DFT results

When a (11-20)-oriented CaMn$_2$PAs surface (P3m1, No. 156) (film thickness 3.7 Å) is calculated with r2SCAN, the magnetization M is 1.39 Bohr magnetons per atom.

When the (001) surface of MnFe2Ni3 (P2/m) (6.1 Å film) is calculated with WC, the magnetization M is 1.70 Bohr magnetons per atom.

We ran r2SCAN on a (001)-oriented bcc Fe surface (Im-3m, No. 229) (film thickness 17.0 Å) and found that its magnetization M is 2.73 Bohr magnetons per atom.

We ran PBEsol on the (010) surface of RhCo2 (Immm) (5.4 Å film) and found that its magnetization M is 1.56 Bohr magnetons per atom.